1. Sn4TeS7 (P3m1), sheet, 1 layer: r²SCAN+D3(BJ) theoretical band gap 1.1 eV
2. La2Ni2Ga (P4/mbm), (100) surface, 10.8 Å film: HSE06 theoretical band gap 0.0 eV